DFT results

[rev-vdW-DF2] trigonal PtSnZrS6 in P3m1, no. 156: calculated E_g (direct) = 1.156 eV
[HSE06+D3(BJ)] C4H6N2Te2Ge in Pmmn, at 4 GPa: calculated E_g (direct) = 2.797 eV
[HSE06] monoclinic strontium nitride (Sr3N2) in C2/m, no. 12: calculated E_g (direct) = 1.714 eV
[HSE12] SrIn2CdCl6 in R3: calculated E_g (direct) = 4.634 eV